Calculated properties

At the ωB97X-V level, the gas-phase oxidative addition of HI to RuCl4 to form RuHCl4I (remark: spin-contaminated; a species has a lower, rearranged form) shows a product I-H distance for the bond that was broken of 2.64 Å, a Mayer bond index for the cleaved I-H bond in the product of 0.04, a newly formed Ru–I bond distance in the product of 2.78 Å, a BO_Mayer(Ru–I) of the new bond in the product of 0.72, a newly formed Ru–H bond distance in the product of 1.55 Å and a BO_Mayer(Ru–H) of the new bond in the product of 0.83.